Crystal; Case; Theory; Remark; Result
Ti(CH3)Cl2(ads) → Ti(CH3)Cl(ads) + Cl(ads) on C54-TiSi2(131) (Si/Ti termination, a < b < c); -; rev-vdW-DF2; this method puts whole depositions too far uphill; reaction energy (each species adsorbed separately) -0.13 eV
Al single adatom on one-layer WSe2, 1.5% biaxial stretch; -; r2SCAN+rVV10; may depend on the cell and k-mesh; "distance to the nearest Se atom (at its lowest site) 2.69 Å; height above the clean surface's outermost atom (at its lowest site) 1.81 Å; Bader charge (at its lowest site) 0.89 e; magnitude of its Hirshfeld spin moment (at its lowest site) 0.00 μB"
normal Si–O bond close to the interface of HfO2/SiO2 on Si(110); 1.0 Å into the amorphous SiO2 from interface 1, the upper (110) face of Si against SiO2, total charge 0, reaction: among the atoms of Si-O + H2, a step that breaks H-H and forms O-H and Si-H; RPBE; "one path at one site in one model; may include a change elsewhere in the stack; not checked against measurements"; energy of the final state relative to the neutral site alone and H2 in the gas 1.98 eV
(100)-oriented anatase TiO2/HfO2 superlattice; 3 and 1 cation planes in turn, stress-free, space group P21/m, the ideal anatase cell's axes, single domain at 0 K and fixed strain; r2SCAN+rVV10 with PBEsol's Born charges and ε∞; this method missed its lab check; "permittivity between fields of ±1 MV/cm (normal to the layers) 80.3; polarization induced by 1 MV/cm (normal to the layers) 7.02 μC/cm²; energy density stored at 1 MV/cm (normal to the layers) 3.33 J/cm³"